Within r2SCAN meta-GGA, a Zn atom (bonded to 4 O at 1.96 to 2.02 Å) in amorphous In-Ga-Zn oxide (In:Ga:Zn = 5:1:6) (defect-free, quenched sample 3) (remark: such values missed their lab check; a learned potential made the glass; the sign means little, as η is near 1) is found to have a quadrupole coupling C_Q of ⁶⁷Zn of 14.5 MHz and a field-gradient asymmetry η of 0.92.
A Zn atom (bonded to 3 O at 1.90 to 1.95 Å) in non-crystalline InGaZnO4 formed by cooling at 270 kelvin per picosecond (defect-free, quenched sample 4) was studied in r2SCAN with semicore states (remark: such values missed their lab check; a learned potential made the glass), where its quadrupole coupling C_Q of ⁶⁷Zn equals 52.5 MHz.
A Zn atom (bonded to 4 O; 3.81 Å from the defect) at an O vacancy (charge 0; the missing O was bonded to 1 In, 2 Ga and 1 Zn; nearest metals In at 1.7 Å, Ga at 2.0 Å, Zn at 2.1 Å, Ga at 2.2 Å and In at 3.7 Å) in amorphous In-Ga-Zn oxide (In:Ga:Zn = 3:1:2) was studied in HSE06 on r2SCAN geometries (remark: such values missed their lab check; a learned potential made the glass; it may ionize in a larger cell), where its quadrupole coupling C_Q of ⁶⁷Zn equals 11.2 MHz.
Within r2SCAN meta-GGA, a Zn atom (bonded to 4 O; 3.77 Å from the defect) at an O vacancy holding one H (charge +1; as H on metal; the missing O was bonded to 1 In, 1 Ga and 1 Zn; nearest metals Ga at 1.9 Å, Zn at 2.3 Å, In at 2.6 Å, Zn at 3.0 Å and In at 3.5 Å) in non-crystalline In–Ga–Zn oxide with [In]:[Ga]:[Zn] = 4:2:3 (remark: such values missed their lab check; a learned potential made the glass) is found to have a quadrupole coupling C_Q of ⁶⁷Zn of 17.0 MHz and a field-gradient asymmetry η of 0.50.
Within r2SCAN meta-GGA, a Zn atom (bonded to 4 O at 1.93 to 2.10 Å) in amorphous In-Ga-Zn oxide (In:Ga:Zn = 2:1:3) (defect-free, quenched sample 2) (remark: such values missed their lab check; a learned potential made the glass; the sign means little, as η is near 1) is found to have a quadrupole coupling C_Q of ⁶⁷Zn of -18.7 MHz and a field-gradient asymmetry η of 0.94.
A Zn atom (bonded to 5 O; 3.87 Å from the defect) at an O vacancy (charge 0; the missing O was bonded to 1 In and 3 Zn; nearest metals In at 1.7 Å, Zn at 1.7 Å, Zn at 1.7 Å, Zn at 2.6 Å and Zn at 3.3 Å) in amorphous indium zinc oxide with an atomic In:Zn ratio of 1:1 was studied in r2SCAN meta-GGA (remark: such values missed their lab check; a learned potential made the glass), where its quadrupole coupling C_Q of ⁶⁷Zn equals -17.2 MHz and its field-gradient asymmetry η equals 0.88.
Within LAK on r2SCAN geometries, a Zn atom (bonded to 4 O at 1.91 to 2.13 Å) in amorphous indium zinc oxide with an atomic In:Zn ratio of 1:5 (defect-free, quenched sample 1) (remark: such values missed their lab check; a learned potential made the glass) is found to have a quadrupole coupling C_Q of ⁶⁷Zn of 28.3 MHz.
Within LAK on r2SCAN geometries, a Zn atom (bonded to 4 O; 3.39 Å from the defect) at interstitial H (charge -1; as a hydroxyl; nearest metals Zn at 2.5 Å, Zn at 2.5 Å, Zn at 2.6 Å, Zn at 2.6 Å and Zn at 3.1 Å) in amorphous gallium zinc oxide with an atomic Ga:Zn ratio of 1:5 (remark: such values missed their lab check; a learned potential made the glass; metals trap two of the electrons, and in HSE06 such forms are almost never as stable as charge +1; includes a lasting rearrangement of the glass) is found to have a quadrupole coupling C_Q of ⁶⁷Zn of 20.0 MHz.
Within r2SCAN meta-GGA, a Zn atom (bonded to 4 O; 3.89 Å from the defect) at an O vacancy holding one H (charge +1; as H on metal; the missing O was bonded to 2 In and 1 Zn; nearest metals In at 1.9 Å, Zn at 2.3 Å, In at 2.6 Å, Ga at 2.9 Å and Ga at 3.3 Å) in non-crystalline In–Ga–Zn oxide with [In]:[Ga]:[Zn] = 3:2:1 (remark: such values missed their lab check; a learned potential made the glass; includes a lasting rearrangement of the glass) is found to have a quadrupole coupling C_Q of ⁶⁷Zn of 23.3 MHz and a field-gradient asymmetry η of 0.42.
Within LAK on r2SCAN geometries, a Zn atom (bonded to 4 O at 1.94 to 2.05 Å) in non-crystalline In–Ga–Zn oxide with [In]:[Ga]:[Zn] = 1:3:2 (defect-free, quenched sample 3) (remark: such values missed their lab check; a learned potential made the glass) is found to have a quadrupole coupling C_Q of ⁶⁷Zn of 14.2 MHz.
Within LAK on r2SCAN geometries, a Zn atom (bonded to 4 O and 1 H; to 4 O without the defect; 1.73 Å from the defect) at interstitial H (charge -1; as H on metal; nearest metals Zn at 1.7 Å, Zn at 1.7 Å, Zn at 2.6 Å, In at 3.0 Å and Zn at 3.1 Å) in amorphous indium zinc oxide with an atomic In:Zn ratio of 1:3 (remark: such values missed their lab check; a learned potential made the glass; usually not the lowest form at this charge; includes a lasting rearrangement of the glass) is found to have a quadrupole coupling C_Q of ⁶⁷Zn of 18.6 MHz.
Within HSE06 on r2SCAN geometries, a Zn atom (bonded to 4 O at 1.93 to 2.06 Å) in amorphous Ga-Zn oxide (Ga:Zn = 1:1) (defect-free, quenched sample 1) (remark: such values missed their lab check; a learned potential made the glass) is found to have a quadrupole coupling C_Q of ⁶⁷Zn of -16.0 MHz.
Within r2SCAN meta-GGA, a Zn atom (bonded to 3 O at 1.90 to 2.00 Å) in non-crystalline In–Ga–Zn oxide with [In]:[Ga]:[Zn] = 2:2:1 (defect-free, quenched sample 7) (remark: such values missed their lab check; a learned potential made the glass) is found to have a quadrupole coupling C_Q of ⁶⁷Zn of 39.3 MHz and a field-gradient asymmetry η of 0.65.
Within LAK on r2SCAN geometries, a Zn atom (bonded to 4 O; 2.97 Å from the defect) at interstitial H (charge -1; as a hydroxyl; nearest metals Zn at 2.4 Å, Zn at 2.5 Å, Zn at 2.6 Å, Ga at 2.6 Å and Zn at 3.0 Å) in non-crystalline In–Ga–Zn oxide with [In]:[Ga]:[Zn] = 1:3:6 (remark: such values missed their lab check; a learned potential made the glass; metals trap two of the electrons, and in HSE06 such forms are almost never as stable as charge +1; includes a lasting rearrangement of the glass) is found to have a quadrupole coupling C_Q of ⁶⁷Zn of 22.3 MHz.
Within LAK on r2SCAN geometries, a Zn atom (bonded to 5 O at 1.93 to 2.49 Å) in amorphous In-Ga-Zn oxide (In:Ga:Zn = 1:1:2) (defect-free, quenched sample 5) (remark: such values missed their lab check; a learned potential made the glass) is found to have a quadrupole coupling C_Q of ⁶⁷Zn of 20.0 MHz.
A Zn atom (bonded to 5 O; 3.62 Å from the defect) at an O vacancy holding two H (charge 0; as two H on metals; the missing O was bonded to 2 In and 2 Zn; nearest metals Zn at 1.9 Å, In at 2.1 Å, In at 2.2 Å, Zn at 3.0 Å and Zn at 3.3 Å) in amorphous indium zinc oxide with an atomic In:Zn ratio of 1:2 was studied in LAK on r2SCAN geometries (remark: such values missed their lab check; a learned potential made the glass), where its quadrupole coupling C_Q of ⁶⁷Zn equals 22.0 MHz.